DFT results

crystal	symmetry	theory	result
Mn4GeBi	P4/nmm, #129	r²SCAN	ρ 7.66 g/cm^3; energy relative to competing phases 80 meV atom⁻¹; atomization energy per atom 3.22 eV/atom; total DOS at the Fermi energy 0.64 per eV per atom
ScZr3C3Br2	P2/m	r²SCAN	bulk modulus B 57 GPa
BiP7	P213	HSE06	net magnetic moment μ 0.00 Bohr magnetons per atom
Zr2Si2Te3Se4	P-1	HSE06	computed lowest direct bandgap 0.66 eV; computed Eg (with SOC) 0.57 eV